DFT results

bare tungsten(110), reaction Hf(NMe2)4 → Hf(NMe2)3* + NMe2* (Hf(NMe2)4 = tetrakis(dimethylamido)hafnium) at a full inhibitor layer of butanal (bound by butanal → C4H7O* + ½ H2; 4.0 per nm²), cell footprint 1.48 nm² by r²SCAN+rVV10 (remark: the inhibitors move aside, over an unknown barrier) => Bader charge of the reacting W atom at the transition state 0.12 e, Bader charge of the reacting Hf atom at the transition state 2.42 e, Bader charge of the reacting N atom at the transition state -1.14 e